DFT results

O diffusion along the Σ5 (210)[001] symmetric tilt grain boundary in bcc Mo was studied in RPBE (remark: the same calculation in r2SCAN missed its lab check), where its migration barrier of the interstitial O (along [001]) equals 0.73 eV and its migration barrier of the interstitial O (along [1-20]) equals 1.59 eV.
O diffusion along the Σ5 (001) twist grain boundary in fcc Rh was studied in DFT (PBEsol) (remark: the same calculation in r2SCAN missed its lab check), where its migration barrier of the interstitial O (along [310]) equals 1.24 eV and its migration barrier of the interstitial O (along [-130]) equals 1.24 eV.
Within r2SCAN meta-GGA, O grain-boundary diffusion in the Σ = 11 (113)[1-10] symmetric tilt GB of FCC Cu (remark: this method missed its lab check) is found to have a migration barrier of the interstitial O (along [1-10]) of 0.74 eV and a migration barrier of the interstitial O (along [33-2]) of 0.94 eV.
O diffusion along the (10-12)[1-210] symmetric tilt grain boundary in hcp Ru was studied in DFT (PBEsol) (remark: the same calculation in r2SCAN missed its lab check), where its migration barrier of the interstitial O (along [1-210]) equals 0.83 eV and its migration barrier of the interstitial O (along [10-1-1]) equals 2.40 eV.
Within RPBE, O diffusion along the coincidence interface of Cu(111) with Ta-terminated WC-type TaN(0001) (4:3 surface unit cells, twist angle 30°, in-plane strain in TaN of -0.6% and -0.6%) (remark: the same calculation in r2SCAN missed its lab check; an idealized interface) is found to have a migration barrier of the interstitial O (along [-101]) of 1.27 eV and a migration barrier of the interstitial O (along [1-21]) of 1.27 eV.
Within RPBE, oxygen volume diffusion in crystalline fcc aluminum (remark: the same calculation in r2SCAN missed its lab check) is found to have a migration barrier of the interstitial O of 1.01 eV.